At the r²SCAN level, intermetallic CoNi3Cu2Sn2 [Fmmm] (under 6 GPa) shows a distance from nickel to the furthest atom in its first coordination sphere of 2.666 Å and a (V − V0)/V0 of -3.162 %.

At the r²SCAN level, BaCaNi [P21/m] (-2% uniaxial strain along [100]) shows a distance from nickel to the furthest atom in its first coordination sphere of 2.446 Å and an average transverse strain of 0.673 %.

According to r²SCAN, orthorhombic nickel monogermanide [Pnma] (uniaxially strained by +1% along [001]) has a distance from nickel to the furthest atom in its first coordination sphere of 2.857 Å and an average transverse strain of -0.312 %.

According to r²SCAN, intermetallic Nb5Ni [Cmmm] (under 15 GPa) has a distance from nickel to the furthest atom in its first coordination sphere of 3.225 Å and a (V − V0)/V0 of -6.941 %.

At the r²SCAN level, intermetallic NiCuAl [Cmcm] (under biaxial strain of +1.2% in the (010) plane) shows a distance from nickel to the furthest atom in its first coordination sphere of 3.103 Å and an out-of-plane strain ε⊥ for the (010) orientation of -0.986 %.

At the r²SCAN level, intermetallic Ta4NiIr7 [C2/m] (under biaxial strain of +1% in the (001) plane) shows a distance from nickel to the furthest atom in its first coordination sphere of 2.764 Å and an out-of-plane strain ε⊥ for the (001) orientation of -0.989 %.

According to r²SCAN, WNi2 [Immm] (+1% biaxial strain in the (001) plane) has a distance from nickel to the furthest atom in its first coordination sphere of 2.659 Å and an out-of-plane strain ε⊥ for the (001) orientation of -0.670 %.

According to r²SCAN, Sc2Ni2Ge [Immm] (+3% biaxial strain in the (010) plane) has a distance from nickel to the furthest atom in its first coordination sphere of 2.853 Å and an out-of-plane strain ε⊥ for the (010) orientation of -1.962 %.

At the r²SCAN level, intermetallic La2NiZn [Amm2] (under biaxial strain of +3% in the (001) plane) shows a distance from nickel to the furthest atom in its first coordination sphere of 3.257 Å and an out-of-plane strain ε⊥ for the (001) orientation of -3.936 %.

At the r²SCAN level, D0a NbNi3 (uniaxially strained by +1% along [010]) shows a distance from nickel to the furthest atom in its first coordination sphere of 2.685 Å and an average transverse strain of -0.281 %.

According to r²SCAN, intermetallic IrNi5 [Cmmm] (under biaxial strain of -2.25% in the (010) plane) has a distance from nickel to the furthest atom in its first coordination sphere of 2.557 Å and an out-of-plane strain ε⊥ for the (010) orientation of 2.604 %.

At the HSE06 level, NiWO4 [P2/c] (+0.75% biaxial strain in the (010) plane) (remark: not the ground state) shows a distance from nickel to the furthest atom in its first coordination sphere of 2.093 Å and an out-of-plane strain ε⊥ for the (010) orientation of -0.671 %.

At the r²SCAN level, intermetallic Mg3Y6Cu2Ni [Cmmm] shows a distance from nickel to the furthest atom in its first coordination sphere of 2.949 Å.

At the r²SCAN level, V5Ni [Cmmm] shows a distance from nickel to the furthest atom in its first coordination sphere of 2.998 Å.

At the r²SCAN level, intermetallic Sc3NiCu2 [Cmmm] (under 4 GPa) shows a distance from nickel to the furthest atom in its first coordination sphere of 2.747 Å and a (V − V0)/V0 of -3.579 %.

At the r²SCAN level, Zr3NiO [Cmcm] (+2% biaxial strain in the (001) plane) shows a distance from nickel to the furthest atom in its first coordination sphere of 2.707 Å and an out-of-plane strain ε⊥ for the (001) orientation of -1.353 %.

According to r²SCAN, intermetallic Zr2Ni2Sn [Cmmm] (under biaxial strain of +0.75% in the (010) plane) has a distance from nickel to the furthest atom in its first coordination sphere of 2.723 Å and an out-of-plane strain ε⊥ for the (010) orientation of -0.495 %.

At the r²SCAN level, intermetallic Nb8Ni3Ru [C2/m] (under biaxial strain of -1% in the (001) plane) shows a distance from nickel to the furthest atom in its first coordination sphere of 2.834 Å and an out-of-plane strain ε⊥ for the (001) orientation of 1.097 %.

At the r²SCAN level, B33 NiTi (under biaxial strain of -1% in the (001) plane) shows a distance from nickel to the furthest atom in its first coordination sphere of 2.869 Å and an out-of-plane strain ε⊥ for the (001) orientation of 1.122 %.

According to GGA-PBEsol, SmNi2P2 [Fmmm] (+1% biaxial strain in the (001) plane) has a distance from nickel to the furthest atom in its first coordination sphere of 2.268 Å and an out-of-plane strain ε⊥ for the (001) orientation of -0.843 %.

At the r²SCAN level, intermetallic TaNb3Ni2 [Amm2] (under biaxial strain of -2.4% in the (100) plane) shows a distance from nickel to the furthest atom in its first coordination sphere of 2.769 Å and an out-of-plane strain ε⊥ for the (100) orientation of 4.051 %.

According to r²SCAN, intermetallic Ni5Al [Cmmm] (uniaxially strained by -1.5% along [001]) has a distance from nickel to the furthest atom in its first coordination sphere of 2.517 Å and an average transverse strain of 0.583 %.